formula; space group; system; theory; remark; result
Ti7As2S2; Imm2; -; rMS-RPBEl; -; density of states within about 0.4 eV of the Fermi level 0.629 states/eV per atom
orthorhombic YCo2Ga2; Cmme; zirconium on the yttrium site, 1 out of 6; r2SCAN+SOC; -; density of states within about 0.4 eV of the Fermi level 0.672 states/eV per atom
monoclinic Zr4BN2; P2_1/m; neutral nitrogen-site vacancy, cell size N_atoms = 28; r2SCAN+D3(BJ)-ATM+SOC; -; density of states within about 0.4 eV of the Fermi level 0.437 states/eV per atom
beta′-Mg9Si5; -; -; AM05; -; density of states within about 0.4 eV of the Fermi level 0.131 states/eV per atom
triclinic Cr2Ni13; P-1; -; r2SCAN+rVV10; -; density of states within about 0.4 eV of the Fermi level 1.499 states/eV per atom
cubic ZrTa6W; Pm-3; -; PBEsol; -; density of states within about 0.4 eV of the Fermi level 1.088 states/eV per atom
rhombohedral Ba2Pd6GaAs; R-3m; -; PBEsol; -; density of states within about 0.4 eV of the Fermi level 0.355 states/eV per atom
Y2FePt3Si4; C222; Ga substituting for Si (site 1 of 3), 1 in 12; MS-PBEl; doubtful: the average over energy may be far from the value at the Fermi level itself, and can even change the other way; density of states within about 0.4 eV of the Fermi level 0.387 states/eV per atom
tetragonal LaMn2BSi2; P4/mmm; nitrogen on the boron site, 1 out of 4; PBEsol; -; "density of states within about 0.4 eV of the Fermi level 0.694 states/eV per atom; spin polarisation near the Fermi level -6.09 %; net spin moment of the cell 1.888 μB; largest spin moment on one atom 0.365 μB"
tetragonal FeCoPd2P2; P-4m2; chlorine on the phosphorus site, 1 out of 8; HSE06; -; density of states within about 0.4 eV of the Fermi level 0.271 states/eV per atom
MgZrRhNi; F-43m; -; PBEsol; -; density of states within about 0.4 eV of the Fermi level 0.667 states/eV per atom
orthorhombic Sr2Rh4ZnSn3; C222; aluminum on the tin site (5-fold site), 1 out of 9; HSE12; -; density of states within about 0.4 eV of the Fermi level 0.307 states/eV per atom